LaCr4Am3O12 (space group Pm) | r²SCAN+U | hole effective mass along b: 2.1 m_0 | effective mass of holes at 5° to the c-axis: 8.9 m_0 | m_h* (5° from a*): 10 m_0
monoclinic C7H4Cl4FGaO (space group P2_1/m) | r²SCAN+rVV10 | hole effective mass along b: 2.1 m_0 | effective mass of holes at 2° to the c-axis: 6.0 m_0